* HfTi3O8 in Cmmm, -3% biaxial strain in the (100) plane: r2SCAN meta-GGA me* 0.79 m₀
* pyrochlore Y2Ge2O7 in Fd-3m, +1.2% uniaxial strain along [111]: LAK me* 0.35 m₀
* In2Al2As2SbP in No. 1, ordered, space group P1, 67% unlike pairs: DFT (PBEsol) me* 0.04 m₀
* GaAl3O6 in No. 146: DFT (PBEsol) me* 0.38 m₀
* Ge3Si7 in Cm, -0.8% uniaxial strain along [010]: RPBE me* 0.26 m₀
* Bi2Te3 in No. 166, +0.75% (0001) biaxial strain: MS2 (remark: doubtful: the gap is so narrow that the bands may be inverted) me* 0.08 m₀; vs expt.: unstrained Bi2Te3 (tetradymite, R-3m): electron mass 0.58 m_e (density-of-states)
* In4P3As in I-42m: DFT-LDA me* 0.03 m₀
* 4H-SiC: DFT (PBEsol) me* 0.35 m₀; vs expt.: electron mass 0.36 m_e (4H, conductivity)
* PbGeS2 in No. 26, uniaxial strain ∥ [100]: -1.5%, transverse dimensions constant: optB88-vdW me* 0.62 m₀
* Y2ScInN4 in No. 160, -2.4% (0001) biaxial strain: DFT (PBE) me* 0.36 m₀
* KBiSn2O6 in P4/mmm: DFT (PBEsol) me* 0.35 m₀
* KLiH2Te2 in Pm, +1.6% uniaxial strain along [001]: DFT (PBE) me* 0.53 m₀